First-principles data

crystal & space group & system & theory & remark & result \\
\hline
initial complex formed by ReCl5 and SiH4 en route to Re(SiH3)Cl4 and HCl via gas-phase silylation & - & triplet electronic state & r2SCAN-D4//ωB97X-D3(BJ) (ωB97X-V for some structures) & not checked against measurements; strong spin-orbit coupling is left out & enthalpy change from the free reactants at 298 K -2.0 kJ mol⁻¹ \\
cubic Sc2O3 & Ia-3, no. 206 & V_Sc defect, 6-fold O-coordinated Sc site, mean distance 2.12 Å, total magnetic moment 1 μB for q = -2 and 0 μB for q = -3 & HSE & one charge is never the lowest (negative U); the carrier changes its orbital on the way; from an extrapolated curve; such barriers missed their lab check, and real ones can be far lower & classical h⁺ capture barrier (CCD curve crossing, q_initial = -3) 0.03 eV \\
non-crystalline In–Ga–Zn oxide with [In]:[Ga]:[Zn] = 3:2:1 & - & In atom (bonded to 5 O; 3.00 Å from the defect) at interstitial H (charge -1; as H on metal; nearest metals Ga at 1.6 Å, Ga at 2.9 Å, In at 3.0 Å, Zn at 3.5 Å and Ga at 3.5 Å) & r²SCAN & not checked against measurements; a learned potential made the glass; usually not the lowest form at this charge; without the cell's charged background, about 0.2 eV higher per unit of positive charge; with the core hole its sign may differ & In 1s binding energy shift in the initial-state approximation, relative to the In mean in the pristine film -0.16 eV; initial-state indium 1s core-electron binding energy minus that of the same atom without the defect 0.01 eV \\
the reaction PH* → H* + P* on Mo/Si-terminated tetragonal MoSi2(110) & - & - & optB88-vdW//rev-vdW-DF2 & the same calculation in rev-vdW-DF2 missed its lab check; the saddle is mainly another motion than the bond's breaking & activation energy (Ea) relative to the adsorbed reactant state 0.18 eV \\
amorphous GaZnO_x (Ga/Zn = 2/1) & - & Ga atom (bonded to 4 O; 3.19 Å from the defect) at interstitial H (charge -1; as H on metal; nearest metals Ga at 1.5 Å, Ga at 2.5 Å, Ga at 2.8 Å, Ga at 3.0 Å and Ga at 3.1 Å) & r²SCAN & such values missed their lab check; a learned potential made the glass; usually not the lowest form at this charge; the sign means little, as η is near 1 & NQCC C_Q for Ga-71 11.8 MHz; EFG tensor asymmetry 0.93 \\
rearranged form of amorphous Si3N4 with F and NH & - & one impact of a neutral 50 eV Ar atom, incident at 75° from the normal, on a line that passes 1.95 Å from F 0.4 Å below the top and 1.99 Å from H 0.7 Å above the top, slab at 0 K, depths below the host's highest atom, negative above it & r2SCAN molecular dynamics & one trajectory, not a mean; a learned potential made the glass & E_kin of the projectile at 25.9 fs 49.95 eV; E_kin of the projectile at 30.1 fs 49.90 eV; E_kin of the projectile at 55.5 fs 49.29 eV; E_kin of the projectile at 76.8 fs 40.39 eV; E_kin of the projectile at 100.2 fs 40.78 eV; E_kin of the projectile at 127.9 fs 40.86 eV \\
amorphous In-Ga-Zn oxide (In:Ga:Zn = 2:1:1) & - & O atom (neighbours Zn at 1.90 Å (which has 3 O), In at 2.11 Å (6 O), In at 2.16 Å (3 O); 2.75 Å from the defect) at an O vacancy with one H 2.3 Å away (charge -1; as H on metal; the missing O was bonded to 1 In, 1 Ga and 1 Zn; the metals nearest to the vacant site are Ga at 1.6 Å, In at 1.8 Å, Zn at 2.6 Å, Zn at 2.9 Å and Ga at 3.4 Å) & r²SCAN & such values missed their lab check; a learned potential made the glass; metals trap two of the electrons, and in HSE06 such forms are almost never as stable as charge +1 & ¹⁷O QCC (C_Q) 4.55 MHz; EFG tensor asymmetry 0.54 \\
RhH(CO)4* → Rh(CO)4* + H* on Rh(111) precovered with 6.0 CO/nm² & - & supercell area of 1.01 nm² & harmonic transition-state theory on rev-vdW-DF2 & this method missed its lab check on clean surfaces' barriers; a ligand is bound by another atom than usual; an adsorbed state may be short-lived; it may split as it lands; the layer rearranges into a higher form than its reference, and a lower one may exist & decadic logarithm of the forward rate coefficient in s⁻¹ at 200 °C 11.1; decadic logarithm of the forward rate coefficient in s⁻¹ at 300 °C 11.5; decadic logarithm of the forward rate coefficient in s⁻¹ at 400 °C 11.7 \\
α-cristobalite SiO2(101) with 4.9 single silanols per nm² & - & C atom (in C5H5O3Ru; bonded to H, 2 C and Ru; one of 3 alike) of the adsorbed product of the step O-Ru(C5H5)* + O3 → O-Ru(C5H5O3)* (earlier: RuCp2 binds at O-H and loses Cp as CpH), coverage 0.61 per nm² & r2SCAN ΔSCF on r2SCAN+rVV10 geometries & not checked against measurements; the product may have lower forms & core-level C 1s binding-energy shift (relative to C bonded to H, 2 C and Ru in gaseous RuCp2) 0.19 eV; initial-state part of the C 1s shift (relative to C bonded to H, 2 C and Ru in gaseous RuCp2) 0.84 eV; final-state (screening) part of the C 1s shift (relative to C bonded to H, 2 C and Ru in gaseous RuCp2) -0.65 eV \\
H-terminated Ge(110) (one H per surface Ge atom) & - & etch step (*Ge)(*GeH)2Ge(OCH3) + H2O(g) → (*Ge)(*GeH)Ge(OCH3)(OH) + *GeH2 (H2O breaking the Ge-Ge chain bond), cell area 1.36 nm² & HSE06-D3(BJ)//r2SCAN+rVV10 & r2SCAN+rVV10 missed its lab check on barriers & reaction barrier measured from the adsorbed initial state 2.19 eV; E(TS) − E(separated reactants) 1.94 eV; backward activation energy Ea,b 0.89 eV; overall Ea (max. rise from any state to a later state) 2.19 eV \\
CoAl & Pm-3m, no. 221 & (111) equi-biaxial tensile straining with free Poisson relaxation perpendicular to the plane & r²SCAN & run without spin, though a magnetic state lies lower at the highest stress & strain energy at 12% biaxial strain 353.8 meV atom⁻¹; strain energy at 14% biaxial strain 458.0 meV atom⁻¹; strain energy at 16% biaxial strain 568.8 meV atom⁻¹; strain energy at 18% biaxial strain 684.1 meV atom⁻¹; strain energy at 20% biaxial strain 802.2 meV atom⁻¹; strain energy at 22% biaxial strain 921.8 meV atom⁻¹ \\
amorphous InGaO_x (In/Ga = 3/1) & - & Ga atom (bonded to 4 O; to 5 O without the defect; 3.59 Å from the defect) at an O vacancy (charge +2; the missing O was bonded to 2 In and 2 Ga; nearest metals Ga at 2.2 Å, Ga at 2.3 Å, In at 2.3 Å, In at 2.4 Å and Ga at 3.6 Å) & LAK on r2SCAN geometries & such values missed their lab check; a learned potential made the glass & NQCC C_Q for Ga-71 23.1 MHz \\
gaseous GaBr3 & - & name: gallium tribromide & binary-encounter-Bethe (BEB) theory on G0W0 levels//ωB97X-D3(BJ) & not checked against measurements & electron-impact ionization rate constant (Maxwellian EEDF, Te = 2 eV) 4e-16 m³/s; electron-impact ionization rate constant (Maxwellian EEDF, Te = 3 eV) 3.6e-15 m³/s; electron-impact ionization rate constant (Maxwellian EEDF, Te = 5 eV) 2.4e-14 m³/s; electron-impact ionization rate constant (Maxwellian EEDF, Te = 10 eV) 1.2e-13 m³/s \\
PtAl2 & Fm-3m, no. 225 & vacancy-assisted gallium migration, Al sublattice, paired with V_Al, rich limits at the elemental references or the onset of spontaneous vacancy formation, other compounds not considered & PBEsol on r2SCAN geometries & the same calculation in r2SCAN missed its lab check; diffusion in real samples may be far faster & Q with thermal equilibrium vacancies (Pt-rich limit) 2.10 eV; Q with thermal equilibrium vacancies (Al-rich limit) 3.40 eV \\
Ti₁/h-BN monolayer (single adatom) & - & - & transition-state theory on r2SCAN+rVV10 & this method missed its lab check on barriers & single-path hopping rate in the most favourable direction at 25 °C 2.9e+09 s⁻¹; single-path hopping rate in the most favourable direction at 100 °C 1.3e+10 s⁻¹; single-path hopping rate in the most favourable direction at 250 °C 7.3e+10 s⁻¹; single-path hopping rate in the most favourable direction at 400 °C 1.9e+11 s⁻¹ \\
the reaction IrCp(CO)2* + O* → Ir(CO)2* + cyclo[CH(O)CHCHCHCH]* on Ir(100) & - & - & harmonic transition-state theory on RPBE//rev-vdW-DF2 & an adsorbate's ring lies on the surface, and has nearly left its metal; a much lower path may exist & log10 k_fwd (s⁻¹ per site, unit coverages) at 200 °C -1.8; log10 k_fwd (s⁻¹ per site, unit coverages) at 300 °C 0.9; log10 k_fwd (s⁻¹ per site, unit coverages) at 400 °C 2.9 \\